HfTi2S3Se2Te (space group Cm, #8); r2SCAN+SOC (remark: doubtful: it includes the strain energy of another functional's geometry); enthalpy of mixing ΔH_mix from the Cm end members Hf3S3Se2Te and Ti3S3Se2Te 0.374 meV per atom